Calculated properties

one-shot HSE06 on r²SCAN+rVV10 orbitals and geometries predicts that an unsupported (110) nanosheet comprising 6 cationic layers of t-Hf0.5Zr0.5O2 (P42/nmc) (top and bottom each with 1 replacement(s) of one O by 2 F per 26 Å² cell, alternating atomic layers of Hf and Zr, (hkl) in the 3.6 × 3.6 × 5.2 Å setting) (remark: this method missed its lab check; it may have no barrier to the lower form; only metastable; the k-mesh can miss a band edge) has an E_vac − E_VBM(bulk) on the side with the higher vacuum level of 9.32 eV and an E_vac − E_VBM(bulk) on the side with the lower vacuum level of 9.26 eV.
HSE06 on r²SCAN+rVV10 geometries predicts that a substrate-free HfO2 film with a thickness of 3 cation layers, cut parallel to the (001) plane of the polar Pca21 crystal (polar c axis, 26 Å² surface cell with 2 H2O adsorbed per face and 1 H⁺ moved from the P+ face to the P− face) (remark: this method missed its lab check; sensitive to the arrangement of H; the k-mesh can miss a band edge) has an IP (bulk VBM, P⁺ surface) of 6.89 eV and an ionization energy (IE) from the bulk VBM at the face with negative polarization charge of 6.35 eV.
one-shot HSE06 on r²SCAN+rVV10 orbitals and geometries gives an unsupported (112) nanosheet comprising 8 cationic layers of t-ZrO2 (P42/nmc) (hkl in the 3.6 × 3.6 × 5.2 Å cell setting, 1 H2O/37 Å² adsorbed on each face) (remark: not checked against measurements; it may have no barrier to the lower form; sensitive to the arrangement of H; only metastable; the k-mesh can miss a band edge) a mean ionization potential (IP) of the top and bottom surfaces of 8.05 eV, an electron affinity averaged over both surfaces of 2.33 eV and a calculated VBM–CBM gap (counting any surface states) of 5.72 eV.
one-shot HSE06 on r²SCAN+rVV10 orbitals and geometries predicts that an isolated slab of 6 cation layers cut parallel to the (001) plane of β-Ga2O3 (space group C2/m) (indexing cell: 12.2 × 3.0 × 5.8 Å, adsorbates: none) (remark: not checked against measurements; the k-mesh can miss a band edge) has a mean ionization potential (IP) of the top and bottom surfaces of 9.26 eV, an electron affinity averaged over both surfaces of 6.17 eV and a calculated VBM–CBM gap (counting any surface states) of 3.08 eV.
one-shot HSE06 on r²SCAN+rVV10 orbitals and geometries predicts that a free-standing (101) film of 6 cation layers cut from rutile (P42/mnm) TiO2 (at -2% biaxial strain, bare) (remark: this method missed its lab check; the k-mesh can miss a band edge) has an IE from the bulk valence band edge (two-face mean) of 7.66 eV.